Simulation summary

According to DFT-HSE06, BaPdCuGa2 (P4/nmm) has an electronic density of states near the Fermi level (within about 0.2 eV) of 0.381 states/eV per atom.
At the DFT-HSE06 level, a neutral O interstitial in Hf4O (Pm-3m) (40-atom cell, Hf-rich) (remark: doubtful: it includes the strain energy of another functional's geometry) shows a formation energy E_f of 0.38 eV.
At the PET-MAD-S 1.6 (machine-learned potential) level, At3KRb2 (P-3m1) shows a formation energy from the elements of -1.56 eV/atom.
According to r2SCAN+D3(BJ), ordered Hf0.75Ti0.25Se2 (R-3m) has a formation energy from the elements of -1.48 eV/atom.
According to DFT-PBEsol, the W_Nb defect in BiNb2Pd9 (P4/mmm) (1 in 4) has an electronic density of states near the Fermi level (within about 0.4 eV) of 0.809 states/eV per atom.
According to DFT-HSE06, a film with its surfaces parallel to the (101) planes of Al2Rh3W (about 11 Å thick ({301} on the underlying tetragonal axes), with Co for the outermost Al) has a calculated bandgap energy of 0.00 eV.
According to DFT-r2SCAN, CGaTi2 (R3m) has an electronic density of states near the Fermi level (within about 0.2 eV) of 0.293 states/eV per atom and an average band velocity magnitude at E_F of 4.813 10⁵ m/s.
At the r2SCAN+SOC level, the (11-20) surface of Ca2LaAg2Ge2 (R-3m) (9.1 Å film) shows an electronic density of states near the Fermi level (within about 0.2 eV) of 0.398 states/eV per atom.
At the DFT (LDA) level, the (110) surface of TiCo2Ge (Fm-3m) (8.2 Å film) (remark: doubtful: it includes the strain energy of another functional's geometry) shows an E_surf of 2.12 J m⁻².
According to DFT-HSE06, the neutral P_Al defect (site 5 of 5) in Al5InP2Sb4 (P1) (36-atom cell, from the pure elements) (remark: doubtful: it includes the strain energy of another functional's geometry) has a formation energy E_f of 2.40 eV.
At the DFT-PBEsol level, the W_Cu defect in Heusler AlCu2Ti (1 in 16) shows an electronic density of states near the Fermi level (within about 0.4 eV) of 0.456 states/eV per atom.
According to DD-RSH-CAM, a neutral Au-on-Cd antisite in RbAuCdS2 (Pcca) (40-atom cell) has a calculated E_gap (HOMO-LUMO) of 2.021 eV, a total magnetic moment per cell of 1 μB and a highest spin magnetic moment among all atomic sites of 0.242 μB.
At the PET-OMat-S (machine-learned potential) level, the neutral Si_i defect in GeSi2Ti5 (Ama2) (32-atom cell, from the pure elements) shows a formation energy E_f of -0.49 eV.
At the r2SCAN+D3(BJ)-ATM level, Mg substituting for Na in NaC (Immm) (1 in 16) shows a calculated widest DOS gap near the Fermi level E_F of 3.497 eV and a calculated E_gap (HOMO-LUMO) of 0.000 eV.
At the DFT-r2SCAN level, NNbTi3 (Pm-3m) shows an electronic density of states near the Fermi level (within about 0.4 eV) of 0.617 states/eV per atom.
At the DFT-r2SCAN level, Fe substituting for Cu (next to 6 Ag and 6 Cu) in Ag2Cu3 (P42/m) (1 in 18) shows an electronic density of states near the Fermi level (within about 0.4 eV) of 0.312 states/eV per atom, a spin polarization near the Fermi level of -12.11 %, a total magnetic moment per cell of 3.018 μB and a highest spin magnetic moment among all atomic sites of 3.121 μB.
At the DFT-HSE06 level, the (110) surface of MnP-type PtGe (Pnma) (9.4 Å film) shows an electronic density of states near the Fermi level (within about 0.2 eV) of 0.319 states/eV per atom.
According to DFT-r2SCAN, the neutral V_Se defect (site 2 of 4) in a sheet of Nb3ReSe8 (36-atom cell) (remark: doubtful: the result may have an error that comes from the set-up or the analysis) has a workfunction of 5.39 eV.
At the DFT-r2SCAN level, the Bi_Ca defect in ordered Sr0.75Ca0.25F2 (I4/mmm) (1 in 4) shows a total magnetic moment per cell of 1 μB and a highest spin magnetic moment among all atomic sites of 0.344 μB.
At the DFT-HSE06 level, ZrMo2SiC4 (P3m1) shows an electronic density of states near the Fermi level (within about 0.4 eV) of 0.256 states/eV per atom.
According to r2SCAN+SOC, Ni3CuAl4 (Pmmm) has an electronic density of states near the Fermi level (within about 0.4 eV) of 0.328 states/eV per atom.
According to DFT (LDA), a zirconia(001) slab (C2/m) (13.0 Å film) has an E_vac − E_VBM of 8.38 eV.
At the DFT-r2SCAN level, a Ba2BiFeO6(110) slab (Fm-3m) (8.7 Å film) (remark: not the ground state) shows an E_surf of 0.75 J m⁻².
At the HISS level, the Te_V defect in 1T-vanadium disulfide (1 in 9) shows a total magnetic moment per cell of 9.756 μB and a highest spin magnetic moment among all atomic sites of 2.003 μB.
According to DFT-r2SCAN, the (100) surface of SnSi4C2Ge3 (Imm2) (5.2 Å film) has a workfunction of 4.65 eV.
According to rMS-RPBEl, Ni substituting for V in B2 VRu (Pm-3m) (1 in 16) (remark: doubtful: it includes the strain energy of another functional's geometry) has an energy of substitution of -0.35 eV.
According to DFT-PBEsol, an As2Au4Ba(100) slab (C2/m) (12.0 Å film) has an E_surf of 0.65 J m⁻².
At the AM05 level, Bi substituting for Ge in La3GeS2 (P-3m1) (1 in 4) shows an electronic density of states near the Fermi level (within about 0.4 eV) of 0.530 states/eV per atom.
At the DFT-HSE06 level, Rb4O8ICl3 (Imm2) shows an average distance d_avg from I to the 2 nearest atoms of 1.853 angstrom.
At the HSE06+D3(BJ) level, the neutral V_I defect (4-fold site) in IO2 (P21/c) (24-atom cell) (remark: doubtful) shows a calculated widest DOS gap near the Fermi level E_F of 1.778 eV.
At the r2SCAN+D3(BJ) level, the neutral In_Al defect in AlInSe3 (Cmc21) (30-atom cell) shows an average outward relaxation of the first-neighbor shell around the defect of 0.167 angstrom and a maximum host-atom displacement of 0.231 angstrom.
According to PET-OMAD-S (machine-learned potential), the (110) surface of WPt3Cu2 (P4/mmm) (3.9 Å film) has an E_surf of 2.33 J m⁻².